crystal & space group & case & functional & remark & result \\
\hline
Mg$_{3}$Zn$_{4}$S$_{6}$Se & P1, #1 & neutral vacant Mg site (Va$_\text{Mg}$) (site 2 of 3), 28-atom host supercell & PBEsol & doubtful: the moment doesn't fit the electron count, so bands are partly filled on this k-mesh & net spin moment of the cell 0.763 μB; largest spin moment on one atom 0.148 μB \\
Ti$_{2}$VN$_{3}$ & I4/mmm, #139 & Fe on the vanadium site (Fe$_\text{V}$), 1 out of 5 & HSE06 & - & net spin moment of the cell 9.867 μB; largest spin moment on one atom 3.534 μB \\
CoAl & R$\bar{3}$m, #166 & neutral vacant Al site (Va$_\text{Al}$), 32-atom host supercell & PBEsol & doubtful & net spin moment of the cell 10.3 μB \\
GeSi3O8 & Cmmm & Bi substituting for Si (site 1 of 2), 1 in 12 & PBEsol & - & net spin moment of the cell 0.924 μB; largest spin moment on one atom 0.236 μB \\
paraelectric SbSI & - & Sn on the Sb site (Sn$_\text{Sb}$), 1 out of 8 & r²SCAN+rVV10 & - & net spin moment of the cell 1 μB; largest spin moment on one atom 0.256 μB \\
InSe & - & Si on the In site (Si$_\text{In}$) in a sheet, 1 out of 18 & LDA & doubtful & net spin moment of the cell 0.252 μB; largest spin moment on one atom 0.022 μB \\
NiCu$_{2}$ & Fm$\bar{3}$m, #225 & Co on the Ni site (Co$_\text{Ni}$), 1 out of 8 & AM05 & doubtful: the moment doesn't fit the electron count, so bands are partly filled on this k-mesh & net spin moment of the cell 0.812 μB; largest spin moment on one atom 1.159 μB \\
Ni2HfTiO6 & R3 & Cr substituting for Ni (site 2 of 2), 1 in 8 & PBE & doubtful & net spin moment of the cell 16 μB; largest spin moment on one atom 2.365 μB \\
In$_{4}$P$_{3}$As & P1, #1 & Pb on the In site (Pb$_\text{In}$) (site 1 of 4), 1 out of 16 & r²SCAN+rVV10 & doubtful: the moment doesn't fit the electron count, so bands are partly filled on this k-mesh & net spin moment of the cell 0.828 μB; largest spin moment on one atom 0.099 μB \\
zinc-blende CdSe & - & neutral vacant Cd site (Va$_\text{Cd}$), 32-atom host supercell & PBE+D4 & doubtful & net spin moment of the cell 0.000 μB \\
Zn3Si2GeN6 & P31m & Ga substituting for Si, 1 in 6 & PBE+D3(BJ) & doubtful & net spin moment of the cell 0.034 μB; largest spin moment on one atom 0.007 μB \\
Al$_{5}$P$_{2}$As$_{3}$ & Cm, #8 & neutral vacant As site (Va$_\text{As}$) (site 1 of 3), 30-atom host supercell & PBE+D3 & - & net spin moment of the cell 1 μB; largest spin moment on one atom 0.172 μB \\
Ga$_{4}$TeSe$_{3}$ & P3m1, #156 & Bi on the Te site (Bi$_\text{Te}$), 1 out of 4 & revPBE+D3(BJ) & doubtful: the moment doesn't fit the electron count, so bands are partly filled on this k-mesh & net spin moment of the cell 0.556 μB; largest spin moment on one atom 0.096 μB \\
GeSi$_{2}$N$_{4}$ & P2$_{1}$/m, #11 & C on the N site (C$_\text{N}$) (site 2 of 4), 6.25% C substitution & r2SCAN & - & net spin moment of the cell 1 μB; largest spin moment on one atom 0.388 μB \\
tetragonal barium tetrafluorostannate & - & Vac_F^× center (next to 4 Ba), 24 atoms/cell & r²SCAN+D3(BJ) & doubtful & net spin moment of the cell 0.332 μB; largest spin moment on one atom 0.053 μB \\
Na3OCl & Pm-3m & Se substituting for Cl, 1 in 8 & PBEsol & - & net spin moment of the cell 1 μB; largest spin moment on one atom 0.208 μB \\